Calculated properties

crystal, space group, method, remark, result
orthorhombic ordered Nb3In0.75Al0.25, #47, r2SCAN, -, Al 3p electron count per atom (filled states) 2.2; normalized first moment of the occupied Al 3p projected density of states about EF -2.54 eV
monoclinic NiN2Se2, #12, r2SCAN+rVV10, -, average net Bader charge per Ni atom 0.51 e; average net Bader charge per N atom -0.01 e; average net Bader charge per Se atom -0.24 e
rhombohedral Ba2Pd6SiSb, #166, r2SCAN, -, absorption cross section per unit volume of a small sphere in water from 400 to 700 nm 20 μm²/μm³; absorption cross section per unit volume of a small sphere in water from 700 to 1350 nm 7.5 μm²/μm³
Pr2NiZrO6, P21/c, HSE06, 4f levels left out, theoretical direct band gap 5.23 eV
Ca2CrSbO6, P21/m, r2SCAN+U, -, magnitude of ms(Cr) with SOC 2.42 μB
BaIrO3, P63/mmc, r2SCAN, -, unsigned quadrupole coupling constant (QCC) of O 6.48 MHz; highest O NQR frequency 1.94 MHz
orthorhombic C4H5NO3, #19, r2SCAN+rVV10, -, theoretical direct band gap 4.62 eV
monoclinic SrNiSi, #14, r2SCAN, -, R(450 nm) 43 %; R(550 nm) 48 %; R(633 nm) 47 %; R(650 nm) 48 %
Nb4NiB, P4/mcc, r2SCAN, -, resistivity–mean free path product along the worst axis 27.6 ×10⁻¹⁶ Ω m²
rhombohedral YNi4CuSn2, #166, r2SCAN, -, C11 206 GPa; C12 129 GPa; C13 83.6 GPa; C33 131 GPa; C44 43.7 GPa; C14 -17.3 GPa
monoclinic Lu3CmS6, #11, r2SCAN, -, total magnetization 0.00 μB per formula unit
monoclinic Ac2MgTiS6, #12, r2SCAN, -, energy above the hull (EAH) 22 meV atom⁻¹; cohesive energy (E_coh) 5.15 eV/atom; crystal density 5.28 g/cc; ΔEf with SOC -2.026 eV/atom
orthorhombic Ba6MgIn5, #65, r2SCAN, -, C44 21.9 GPa; C55 22.2 GPa; C66 7.2 GPa
orthorhombic Ba2Sb2S5, #46, r2SCAN+rVV10, -, slope of Eg versus pressure -142 meV/GPa; theoretical hydrostatic deformation potential of the gap (dE_g/dlnV) 4.71 eV; theoretical hydrostatic deformation potential of the lowest direct gap (dE/d ln V) 1.98 eV; B 33.3 GPa
Ti2CoPt2CuZn2, P-4m2, r2SCAN, -, unsigned quadrupole coupling constant (QCC) of Co 0.807 MHz; highest Co NQR frequency 0.173 MHz; Vzz(Zn) -0.51 ×10²¹ V/m²; Zn quadrupolar asymmetry parameter ηQ 0.83; unsigned quadrupole coupling constant (QCC) of Zn 1.51 MHz; highest Zn NQR frequency 0.410 MHz
orthorhombic Zr2TiIr3, #71, r2SCAN, -, imaginary part of the dielectric constant due to interband transitions at 3 eV 20; imaginary part of the dielectric constant due to interband transitions at 5 eV 16